Calculated properties

Calculations on an isolated Pd adatom on free-standing 1H-phase monolayer MoS$_2$ with one S vacancy in the top surface, strained biaxially by +2% (tensile) (adsorption minimum, atom coming from beneath the sheet) with r2SCAN+rVV10 yield a q$_{Bader}$(Pd) of 0.23 e, a Pd magnetic moment (Hirshfeld) of 0.00 Bohr magnetons, a total spin moment of the cell of 0 Bohr magnetons, a shortest Pd-S distance of 2.31 angstrom and a shortest Pd-Mo distance of 2.72 angstrom.